Computed values

kesterite copper magnesium tin selenide, vacant copper site (VCu), Wyckoff position 2c at (0, 0.5, 0.25), growth conditions giving the defect its lowest formation energy by r²SCAN with HSE06 band edges -> formation energy with Fermi level in mid gap 0.43 eV
CuAu-ordered Ga<sub>0.5</sub>Al<sub>0.5</sub>As, magnesium-for-aluminum substitution (MgAl) by r²SCAN with HSE06 band edges -> transition level above valence band (0/-1) 0.04 eV, transition level below conduction band (0/-1) 1.80 eV
InSiTe<sub>3</sub>(10-13) slab in P-31m, trigonal, outermost layer Te, subsurface Te, SiTe, In, Te and Te by r²SCAN+rVV10 -> surface energy 0.25 J/m2
TbBi<sub>2</sub>O<sub>4</sub>Br(114) slab in P4/mmm, tetragonal, outermost layer BiO<sub>2</sub>, subsurface TbBr by DFT-r2SCAN -> outer atoms move out from slab middle (Bi) 0.01 Å, outer atoms move out from slab middle (O) -0.13 Å